Q: What does RPBE give for a Bi4Sb3Te(100) slab (Pm, No. 6)?
A: The surface energy γ is 0.07 J/m².

Q: What does r²SCAN give for MgSi (P21/m)?
A: The average volume per atom is 18.9 Å3/atom.

Q: What does HSE give for Ca3Al2P4 (C2/c, No. 15) (carriers: electrons)?
A: The smallest HSE06 direct gap between the first and second conduction bands near the band edge (up to 5 eV) is 0.17 eV.

Q: What does r²SCAN give for FeCu3Al6 (P3m1)?
A: The degree of current spin polarization (negative when minority-spin dominated) is 0.00 %, the lowest intraband plasma frequency over all polarization directions is 1.83 eV, the maximum plasma frequency over all directions is 4.09 eV, the bulk resistivity times mean free path, ρ0λ is 22.9 10⁻¹⁶ Ω m², the ρλ along the best axis is 17.3 10⁻¹⁶ Ω m² and the (ρλ)_max (worst axis) is 66.7 10⁻¹⁶ Ω m².

Task: estimate the r²SCAN result for a Ba3Bi2O6(110) slab (I4/mmm, No. 139) (remark: perhaps lowered by a distortion).
Answer: surface energy γ 0.36 J/m²

Task: estimate the r²SCAN result for V40BeC16 (P1, No. 1) (no spin).
Answer: E_f -0.42 eV atom⁻¹

Q: What does r²SCAN give for NbMoB (Cmcm)?
A: The average volume per atom is 12.9 Å3/atom.

Q: What does r2SCAN+rVV10 give for Bi3S4 (R-3m, No. 166)?
A: The ρ is 6.84 g cm⁻³, the decomposition energy (negative if stable) is 113 meV per atom, the cohesion energy is 3.17 eV atom⁻¹ and the N(EF) is 0.32 per eV per atom.

Task: estimate the r²SCAN result for UFeAl (Amm2, No. 38).
Answer: energy cost of the most favourable interchange of two atoms of different species 0.91 eV

Q: What does r²SCAN give for a Cu2CdGeTe3S(010) slab (Cm, No. 8) (remark: on (010), next to Cu)?
A: The r2SCAN activation energy for dissociation of adsorbed CH4 is 1.78 eV, the kinetic barrier to dissociative adsorption of CH4 gas with the r2SCAN meta-GGA is 1.646 eV and the r²SCAN transition state energy for dissociative chemisorption of CH4 is 1.65 eV.

Task: estimate the r2SCANh result for Ba5BiIr4O18 (P1, No. 1).
Answer: E_f -1.72 eV atom⁻¹

Q: What does r2SCAN+rVV10 give for K4SCl2 (I41/amd, No. 141)?
A: The average volume per atom is 31.9 Å3/atom.

Task: estimate the r²SCAN result for ReCd8Zn7Si16P32 (C2, No. 5).
Answer: E_f -0.29 eV atom⁻¹

Q: What does r²SCAN give for Zr63Ru (Im-3m, No. 229) (remark: the magnetic order is undecided)?
A: The net spin moment is 0.02 Bohr magnetons per atom.

Q: What does r²SCAN give for BeZnGe2As4 (I-4, No. 82)?
A: The E_f is -0.23 eV atom⁻¹.

Q: What does r2SCAN+rVV10 give for a strontium dialuminate(001) slab (C2/c, No. 15)?
A: The surface energy γ is 1.59 J/m².

Task: estimate the r²SCAN result for a zinc-blende cadmium sulphide(100) slab (remark: on (100), next to Cd and S).
Answer: kinetic barrier to dissociative adsorption of H2 gas with the r2SCAN meta-GGA 0.968 eV, r²SCAN transition state energy for dissociative chemisorption of H2 0.97 eV and r2SCAN energy of H2 fragments coadsorbed on neighboring sites 0.36 eV

Task: estimate the r²SCAN result for a CaAl4S7(001) slab (Pmn21, No. 31).
Answer: surface energy γ 0.50 J/m²

Task: estimate the HSE result for BaAu2O4 (I41/a, No. 88).
Answer: theoretical VBM–CBM gap 3.10 eV

Q: What does r²SCAN give for a Pd2S(010) slab (Cmcm, No. 63) (slab: large)?
A: The meta-GGA (r2SCAN) adsorption energy for *C is 3.327 eV, the *CH3 adsorption energy ΔE from r2SCAN is 0.89 eV and the E_ads(C) − E_ads(CH3) (r²SCAN) is 2.44 eV.

Task: estimate the HSE result for Zn2InPN4 (Pc, No. 7).
Answer: net spin moment 0.00 Bohr magnetons per atom

Task: estimate the HSE result for Ba3SiO5 (I4/mcm).
Answer: theoretical direct band gap 5.07 eV, theoretical electronic band gap Eg with SOC included 5.01 eV, ρ 5.76 g cm⁻³ and decomposition energy (negative if stable) -1 meV per atom

Task: estimate the r²SCAN result for Fe4Al3Si (C2/m).
Answer: shear modulus 114 GPa and E 252 GPa

Task: estimate the r²SCAN result for Dy2HfO5 (Cmcm, No. 63).
Answer: ρ 7.83 g cm⁻³ and decomposition energy (negative if stable) 52 meV per atom

Task: estimate the r2SCAN+rVV10 result for the (131) surface of KNa3Al4Te6 (C2/m).
Answer: surface energy γ 0.40 J/m²

Q: What does r²SCAN give for NdScSn (I4/mmm)?
A: The elongation of the equilibrium morphology is 1, the Wulff shape flatness is 1.4, the average surface energy of the equilibrium crystal shape is 0.93 J/m², the ΔEf (5 nm particle) is -0.550 eV atom⁻¹ and the sphericity of the equilibrium crystal shape is 0.89.

Task: estimate the r²SCAN result for SrCaU2O8 (R-3m).
Answer: theoretical direct band gap 2.71 eV

Q: What does HSEsol give for Sr8Hg7CdS16 (P-1)?
A: The theoretical electronic band gap Eg with SOC included is 2.96 eV, the ρ is 5.38 g cm⁻³ and the decomposition energy (negative if stable) is 71 meV per atom.

Task: estimate the r2SCAN+rVV10 result for BaCuAgBiSb (P4/nmm).
Answer: E_f -0.51 eV atom⁻¹

Q: What does derived from HSE06, and from the study of self-trapping (r2SCAN, with the carrier's self-interaction removed), with any spin-orbit correction give for Ba2HoCl7 (P21/c, No. 14) (remark: 4f levels left out)?
A: The theoretical bandgap with any SOC correction, minus the depth of the hole polaron level is 3.42 eV.

Task: estimate the the study of doping limits (r2SCAN, against HSE06's band edges) result for Hg5In2S8 (C2, No. 5).
Answer: VBM-referenced Fermi energy at the hole-doping limit 1.11 eV and n-type Fermi-level limit below EC -0.28 eV

Q: What does the study of adsorption in HSE06+D4 (starting from r2SCAN+rVV10's structures) give for the (101) surface of AlSb2Te2Br4 (P-1)?
A: The CO adsorption energy (HSE06+D4) is -0.28 eV.